Within r2SCAN+rVV10, the band of the umbrella of CH3 bonded to C (mixed with the antisymmetric deformation of CH3 bonded to C; one mode per cell) at the reacting site before the step Et* + H* → C2H6 (earlier: C2H6 dissociates at a bond to H) on clean (111) surface of rhodium (1.0 nm² cell) is found to have a share of the assigned vibration in the band of 63 %. The band of the bend of OH bonded to Si (mixed with the Si-O stretch of OH bonded to Si; 2 modes per cell) at the reacting site before the step O-SiMe3* + GaMe3 → O-GaMe2* + SiMe4 (earlier: SiMe3(NMe2) binds at O-H and loses NMe2 as HNMe2) on α-cristobalite SiO2(101) with 4.9 single silanols per nm² (1.6 nm² cell) was studied in r2SCAN+rVV10, where its share of the assigned vibration in the band equals 43 %. The band of the skeletal bend at C bonded to three C and Hf (mixed with the motion of the slab's own bonds; the lower in wavenumber of 2 such; 2 modes per cell) at the reacting site after the step Si-H* + Hf(MeCp)2Me(OMe) → Si-Hf(MeCp)2(OMe)* + CH4 on Si(100)-(2×1), with one H on each dimer atom (1.2 nm² cell) was studied in r2SCAN+rVV10 (remark: the product may have lower forms; less sure, as it couples to atoms that were held), where its share of the assigned vibration in the band equals 36 %. Within r2SCAN+rVV10, the band of the skeletal bend at N bonded to Al, two C and Hf (mixed with the rock of CH3 bonded to N; the higher in wavenumber of 2 such; one mode per cell) at the reacting site after the step Hf(NMe2)4 → Hf(NMe2)3* + NMe2* on clean (111) surface of aluminum (1.1 nm² cell) (remark: the product may have lower forms) is found to have a share of the assigned vibration in the band of 41 %. The band of the symmetric Al-O stretch of O bonded to three Al (mixed with the rock of CH3 bonded to Al; one mode per cell) at the reacting site after the step O-SiMe3* + AlMe3 → O-AlMe2* + SiMe4 (earlier: SiMe3(NMe2) binds at O-H and loses NMe2 as HNMe2) on hydroxylated α-Al2O3(0001), with 15.3 bridging OH per nm² (1.4 nm² cell) was studied in r2SCAN+rVV10 (remark: the product may have lower forms; less sure, as it couples to atoms that were held), where its share of the assigned vibration in the band equals 20 %. The band of the rock of CH3 bonded to Al (the higher in wavenumber of 2 such; 2 modes per cell) at the reacting site after the step O-H* + AlMe3 → O-AlMe2* + CH4 on amorphous InGaZnO4 with 6.9 OH/nm² (1.2 nm² cell) was studied in r2SCAN+rVV10 (remark: one small patch, and a learned potential made the glass; the product may have lower forms), where its share of the assigned vibration in the band equals 65 %. Within r2SCAN+rVV10, the band of the bend of OH bonded to Hf (one mode per cell) at the reacting site before the step O-H* + TiCl4 → O-TiCl3* + HCl on hydroxylated monoclinic HfO2(-111), with 2.3 terminal OH and 2.3 bridging OH per nm² (1.3 nm² cell) is found to have a share of the assigned vibration in the band of 79 %. Within r2SCAN+rVV10, the band of the torsion of CH3 bonded to N (mixed with the skeletal bend at Hf bonded to Ge and three N; Hf-N stretch of N bonded to two C and Hf; 5 modes per cell) at the reacting site after the step Ge-H* + Hf(NMe2)4 → Ge-Hf(NMe2)3* + HNMe2 on H/Ge(111) at 1 ML coverage (one H atop each surface Ge) (1.2 nm² cell) (remark: the product may have lower forms) is found to have a share of the assigned vibration in the band of 57 %. The band of the rock of CH3 bonded to Si (mixed with the antisymmetric Si-C stretch of CH3 bonded to Si; the 4th highest in wavenumber of 4 such; 2 modes per cell) at the reacting site after the step SiMe3(NMe2) → SiMe3* + NMe2* on bare InP(110) (1.5 nm² cell) was studied in r2SCAN+rVV10 (remark: the product may have lower forms), where its share of the assigned vibration in the band equals 73 %. Within r2SCAN+rVV10, the band of the wag of NH2 bonded to Si (one mode per cell) at the reacting site before the step N-H* + SiMe3(NMe2) → N-SiMe3* + HNMe2 on NH2/NH-terminated amorphous Si3N4 (4.3 NH2/nm², 4.3 NH/nm²) (1.2 nm² cell) (remark: one small patch, and a learned potential made the glass; less sure, as it couples to atoms that were held) is found to have a share of the assigned vibration in the band of 77 %.